Computed values

Crystal & Symmetry & Case & Theory & Remark & Result \\
\hline
orthorhombic Ruddlesden–Popper La$_{4}$Ni$_{3}$O$_{10}$ & Cmce & - & r2SCAN+U & has imaginary modes; may be too low, without LO-TO splitting & frequency of the highest phonon mode 618 cm⁻¹ \\
F6 Hf1 K2 & C2/c & - & r²SCAN & - & rms displacement of K along the a axis at 298 K 0.129 Å; root-mean-square displacement of potassium atoms along b at 298 K 0.127 Å; u$_{rms}$,∥c(K, 298 K) 0.122 Å; rms displacement of Hf along the a axis at 298 K 0.080 Å; root-mean-square displacement of hafnium atoms along b at 298 K 0.093 Å; u$_{rms}$,∥c(Hf, 298 K) 0.076 Å \\
AuInSe2 & I-42m & holes & r2SCAN+SOC & - & peak thermoelectric power factor per relaxation time at 300 K 11 ×10¹⁰ W/(m K² s); peak thermoelectric power factor per relaxation time at 600 K 25 ×10¹⁰ W/(m K² s); peak thermoelectric power factor per relaxation time at 900 K 31 ×10¹⁰ W/(m K² s) \\
As1 Ba1 Bi1 Ca2 & P4mm & hole transport & HSE06+SOC & - & S (900 K, doping 1e+18 cm⁻³) 683 μV/K; S (900 K, doping 1e+19 cm⁻³) 486 μV/K; S (900 K, doping 1e+20 cm⁻³) 292 μV/K; S (900 K, doping 1e+21 cm⁻³) 118 μV/K \\
B6 Ni20 Sc3 & Fm$\bar{3}$m & - & r²SCAN & - & frequency of the highest phonon mode 541 cm⁻¹; mean vibrational frequency 271 cm⁻¹; Θ$_{D}$ from the first moment of the phonon DOS 520 K; largest gap in the vibrational density of states (VDOS) 130 cm⁻¹; zero-point energy correction 50.4 meV atom⁻¹; specific heat at constant volume at 298 K 0.449 kJ/(kg K) \\
Al2 O7 Rb2 Sb2 & P$\bar{3}$m1 & temp. 300 K & r²SCAN & - & κ$_{L}$ 3.0 W/(m K); κ$_{lat}$ without phonon-isotope scattering 3.1 W/(m K); phonon thermal conductivity κ$_{ph}$ in grains of size 100 nm 2.4 W/(m K); lattice heat diffusivity 1.7 mm²/s; ρc_v 1.75 MJ/(m³ K); heat-capacity-weighted phonon–phonon linewidth in per cent of frequency 2.6 \\
hexagonal Li$_{2}$O$_{2}$ & P6$_{3}$/mmc & - & r²SCAN & - & frequency of the highest phonon mode 835 cm⁻¹; mean vibrational frequency 403 cm⁻¹; Θ$_{D}$ from the first moment of the phonon DOS 774 K; largest gap in the vibrational density of states (VDOS) 102 cm⁻¹; zero-point energy correction 75.0 meV atom⁻¹; specific heat at constant volume at 298 K 1.59 kJ/(kg K) \\
Ag1 Ni1 O8 S2 & C2/m & - & r2SCAN+U & - & ΔE$_{hull}$ 7 meV atom⁻¹; density 4.12 g/cc \\
Mg1 O6 V2 & C2/c & - & r²SCAN & - & wavenumber of the most intense infrared band 665 cm⁻¹; integrated intensity of the strongest infrared absorption band 4751 km/mol; total infrared intensity 9793 km/mol; highest polar longitudinal optical phonon frequency 1052 cm⁻¹ \\
Cu2 O10 P2 U1 & C2/m & - & r2SCAN and HSE06 & - & wavenumber of the most intense infrared band 1084 cm⁻¹; integrated intensity of the strongest infrared absorption band 3630 km/mol; total infrared intensity 13453 km/mol; highest polar longitudinal optical phonon frequency 1216 cm⁻¹ \\
Ba1 Bi2 Ga2 O7 & C2 & - & r²SCAN & - & largest electro-optic tensor element r$_{ij}$ 3.51 pm/V; largest EO figure of merit n³r 26.7 pm/V; maximum electro-optic figure of merit n³r/ε (ε along the field) 2.53 pm/V \\
La2 O8 Ti2 Zn1 & P$\bar{4}$m2 & - & r²SCAN & - & average frequency weighted by the La partial VDOS 143 cm⁻¹; average frequency weighted by the Zn partial VDOS 157 cm⁻¹; average frequency weighted by the Ti partial VDOS 349 cm⁻¹; average frequency weighted by the O partial VDOS 399 cm⁻¹ \\
Mn1 O6 Sn1 Te1 & P321 & - & r2SCAN+U and HSE06 & - & maximum thickness-shear-mode (TSM) coupling coefficient k² 0.1 %; highest transverse thin-film piezoelectric coefficient e$_{31}$,f 0.16 C m⁻²; maximum harvesting FOM (e$_{31}$,f)²/(ε_0ε_r) 0.27 GPa \\
N2 Sr2 Zn1 & I4/mmm & hole transport & r2SCAN+SOC & The undoped crystal's own electrons and holes change the coefficient by 10 μV/K or more up to 10¹⁸ per cm³ at 900 K, and the second set's often at heavier doping and lower temperature too. Those values hang on the gap, and on giving electrons and holes the same relaxation time. r2SCAN usually makes a gap too narrow. HSE06 gives these bands a gap of 1.64 eV & S (900 K, doping 1e+18 cm⁻³) 610 μV/K; S (900 K, doping 1e+19 cm⁻³) 547 μV/K; S (900 K, doping 1e+20 cm⁻³) 351 μV/K; S (900 K, doping 1e+21 cm⁻³) 161 μV/K \\
Cd1 Cu2 S4 Si1 & I$\bar{4}$2m & - & r²SCAN & signs depend on the cell's orientation & piezo coefficient d14 -7.7 pC/N; piezo coefficient d36 -4.2 pC/N \\
grossite (CaAl$_{4}$O$_{7}$) & - & electrons in the conduction band & r2SCAN+SOC & - & peak thermoelectric power factor per relaxation time at 300 K 2.8 ×10¹⁰ W/(m K² s); peak thermoelectric power factor per relaxation time at 600 K 7.7 ×10¹⁰ W/(m K² s); peak thermoelectric power factor per relaxation time at 900 K 14 ×10¹⁰ W/(m K² s) \\